First-principles data

Q: What does r2SCAN+rVV10 give for the band of the O-H stretch of hydrogen-bonded OH bonded to Si (one mode per cell) at the reacting site after the step O-SiMe3* + WF6 → O-WF5* + SiMe3F (earlier: SiMe3(NMe2) binds at O-H and loses NMe2 as HNMe2) on SiO<sub>2</sub>(101) (α-cristobalite, 4.9 single silanols/nm²) (A<sub>cell</sub> = 1.6 nm²) (remark: the product may have lower forms)?
A: The d<sub>avg</sub> of the bonds involved in the stretching mode is 0.963 Å, the Cartesian IFC between the bonded atoms in the bond direction is 48.9 eV/Å² and the length of the H···F hydrogen bond is 1.98 Å.